DFT results

Ba₂HfZrO₆ (space group P4/mmm) by DFT-LDA (remark: doubtful: it includes the strain energy of another functional's geometry) -> energy of formation -3.86 eV/atom
LaTaP₂Cl₂ (space group R-3m) by RPBE -> energy of formation -0.62 eV/atom
MgPb₂Zn₅Te₈ (space group P3m1) by PET-MAD-S 1.6 (machine-learned potential) -> energy of formation -0.54 eV/atom
TiWCN (space group R3m) by WC -> energy of formation -0.93 eV/atom
Hf₂Ta₂NbC₅ (space group R-3m) by optB88-vdW (remark: doubtful: it includes the strain energy of another functional's geometry) -> energy of formation -0.86 eV/atom
In₄GaSb₅ (space group R3m) by DFT-LDA -> energy of formation -0.08 eV/atom
MnPtPdNi5 (space group Pmmm) by r2SCAN meta-GGA (remark: doubtful: it includes the strain energy of another functional's geometry) -> energy of formation -0.11 eV/atom
Sc₂Ge₃Se₆ (space group R3m) by DFT-LDA -> energy of formation -0.89 eV/atom
Sr₂HfTiO₆ (space group Amm2) by DFT (PBEsol) -> energy of formation -3.34 eV/atom
TmCr5Ga7 (space group Imm2) by DFT (PBE) -> energy of formation -0.15 eV/atom
ZnTiCo₆C₂ (space group P4/mmm) by MACE-MPA-0 (machine-learned potential) -> energy of formation -0.14 eV/atom
Li₂IrReO₆ (space group R3) by DFT (PBEsol) -> energy of formation -1.57 eV/atom
SrNaInHg (space group P4/nmm) by DFT (PBEsol) -> energy of formation -0.32 eV/atom
Ga₂Al₃SbAs₄ (space group I-4m2) by DFT-LDA (remark: doubtful: it includes the strain energy of another functional's geometry) -> energy of formation -0.34 eV/atom
HfVS4 (space group P-6m2), spins ferromagnetic by PBE+D3(BJ) -> energy of formation -1.16 eV/atom
Co₃PtSi₄ (space group R3) by PET-OMat-S (machine-learned potential) -> energy of formation -0.52 eV/atom